{"compound": "Th4Pd15Zn", "space_group": "P4/mmm", "system": "interstitial P", "method": "r2SCAN meta-GGA", "binding energy (BE) of one additional P atom [eV]": 0.66, "lattice volume expansion due to a single phosphorus interstitial [Å^3]": 17.1, "Δμ_tot of the cell upon incorporation of a single P atom [μ_B]": 0.00}
{"compound": "MgZr2Ga2", "space_group": "P4/mbm", "system": "(310) surface", "method": "the study of adsorption in HSE06+D4 (starting from r2SCAN's structures)", "HSE06+D4 adsorption energy of hydrogen [eV]": -1.44, "HSE06+D4 adsorption energy of nitrogen [eV]": -3.18, "HSE06-D4 adsorption energy of H relative to that of N [eV]": 1.74}
{"compound": "Sc2Pd21P6", "space_group": "Fm-3m, #225", "method": "r2SCAN meta-GGA", "B0 [GPa]": 176}
{"compound": "LiGeTe2", "space_group": "P-1, #2", "method": "r2SCAN+rVV10", "volume [A^3/atom]": 28.3}
{"compound": "Tm5In3", "space_group": "P63/mcm", "system": "(11-22) surface", "method": "r2SCAN meta-GGA", "work function [eV]": 3.47}
{"compound": "K2ZnSnTe4", "space_group": "I-42m, #121", "method": "r2SCAN meta-GGA", "B0 [GPa]": 20}
{"compound": "Ho2Rh3Si5(211)", "space_group": "Ibam, #72", "method": "r2SCAN meta-GGA", "work function [eV]": 4.18}
{"compound": "FeTe8S7O32", "space_group": "P1, #1", "method": "r2SCAN meta-GGA", "remark": "the magnetic order is undecided", "magnetization M [μB/atom]": 0.08}
{"compound": "Ta2GaB", "space_group": "P63/mmc", "method": "r2SCAN meta-GGA", "density [g cm⁻³]": 12.38, "cohesive energy Ec [eV/atom]": 6.78, "DOS(EF) [per eV per atom]": 0.211}
{"compound": "LiNiMnO4", "space_group": "Imma, #74", "method": "r2SCAN meta-GGA", "magnetization M [μB/atom]": 0.14}
{"compound": "Ca2Pt2Al", "space_group": "C2/c, #15", "method": "r2SCAN meta-GGA", "E_form of the lowest-energy stoichiometric antisite pair [eV]": 1.86}
{"compound": "Zr2TiSnO8", "space_group": "P2, #3", "method": "HSE06 hybrid DFT", "calculated smallest direct gap [eV]": 4.68}
{"compound": "GdBiO3", "space_group": "R-3, #148", "method": "HSE06 (on a learned potential's structures, which DFT didn't relax again where its forces were small, with any size correction from that potential's own relaxations, and in HSE06's lattice)", "copper interstitial migration energy along the most favorable pathway (HSE06) [eV]": 0.74}
{"compound": "Hf2SnN MAX phase", "space_group": "P63/mmc", "method": "DFT (PBEsol)", "magnetization M [μB/atom]": 0.00}
{"compound": "Ca2LaAg3(010)", "space_group": "Cmmm, #65", "method": "r2SCAN meta-GGA", "remark": "on (010), N next to Ca, H to Ag, Ca and La", "adsorption energy ΔE_ads of NH3 dissociated into neighboring fragments, calculated with r2SCAN [eV]": -1.58}
{"compound": "A15 Nb3Pt(210)", "method": "r2SCAN meta-GGA", "work function [eV]": 4.10}
{"compound": "La2Ag5Al5", "space_group": "Pmmm, #47", "method": "r2SCAN meta-GGA", "ΔHf [eV/atom]": -0.39}
{"compound": "CaGeSe2", "space_group": "Pnma", "method": "r2SCAN+rVV10", "B0 [GPa]": 25}
{"compound": "arsenopyrite FeAsS", "method": "r2SCAN+rVV10", "density [g cm⁻³]": 6.39, "decomposition energy (negative if stable) [meV atom⁻¹]": -36, "cohesive energy Ec [eV/atom]": 4.09, "experiment": "density = 6.07 g/cm³ (arsenopyrite, specific gravity)"}
{"compound": "MgAlBO4", "space_group": "Pnma", "system": "(100) surface", "method": "r2SCAN meta-GGA", "surface energy [J/m^2]": 1.50}
{"compound": "Ti5Te", "space_group": "C2/m", "system": "(101) surface", "method": "r2SCAN meta-GGA", "surface energy [J/m^2]": 1.44}
{"compound": "GaAlN2", "space_group": "P3m1, #156", "method": "a search for surface states (r2SCAN)", "calculated extension of empty surface states into the gap from the conduction band edge [eV]": 0.51, "calculated band gap narrowing due to occupied surface states [eV]": 0.27, "calculated portion of the bandgap spanned by surface states [eV]": 0.78}
{"compound": "Ni5Zn2Sb", "space_group": "I4/mmm", "method": "r2SCAN meta-GGA", "rigidity modulus [GPa]": 70, "E [GPa]": 186}
{"compound": "HfTaPd6(111)", "space_group": "P4/mmm, #123", "method": "r2SCAN meta-GGA", "surface energy [J/m^2]": 2.13}
{"compound": "Mg2CdTe3", "space_group": "Cmc21", "method": "r2SCAN+rVV10", "density [g cm⁻³]": 4.45, "cohesive energy Ec [eV/atom]": 2.92}
{"compound": "KCu7Ga8O16", "space_group": "C2/m, #12", "method": "r2SCAN meta-GGA", "density [g cm⁻³]": 5.99, "decomposition energy (negative if stable) [meV atom⁻¹]": 60, "cohesive energy Ec [eV/atom]": 4.52}
{"compound": "ZrReSi(10-10)", "space_group": "P-62m, #189", "method": "r2SCAN meta-GGA", "surface energy [J/m^2]": 2.90}
{"compound": "Sn2OF2(110)", "space_group": "C2/m, #12", "method": "the study of adsorption in HSE06+D4 (starting from r2SCAN+rVV10's structures)", "HSE06+D4 adsorption energy of hydrogen [eV]": 1.02}
{"compound": "Pb23ZnO24", "space_group": "Amm2, #38", "method": "HSE06+D3", "calculated Eg [eV]": 1.88}
{"compound": "MgCd3Te4", "space_group": "P-43m", "system": "interstitial Ag", "method": "r2SCAN+rVV10", "binding energy (BE) of one additional Ag atom [eV]": -1.86, "lattice volume expansion due to a single silver interstitial [Å^3]": 18.0, "Δμ_tot of the cell upon incorporation of a single Ag atom [μ_B]": 0.00}
{"compound": "Sc6MnRu5", "space_group": "Immm, #71", "method": "r2SCAN meta-GGA", "magnetization M [μB/atom]": 0.00}
{"compound": "Au8Sc7NbS16", "space_group": "C2/m, #12", "method": "r2SCANh", "volume [A^3/atom]": 22.6}